Calculated properties

Crystal; Symmetry; Method; Free-carrier plasma frequency [eV]; Root-mean-square Fermi velocity [×10⁵ m/s]; Product of electrical resistivity ρ and carrier mean free path λ [×10⁻¹⁶ Ω m²]; Plasma frequency along the direction where it is lowest [eV]; Largest principal value of ω_p [eV]; Product of resistivity and electron mean free path along the most favourable axis [×10⁻¹⁶ Ω m²]
tetragonal La2Au3Zn4In; P-4m2, no. 115; r²SCAN; 4.62; 5.22; 12.7; 3.01; 5.24; 9.85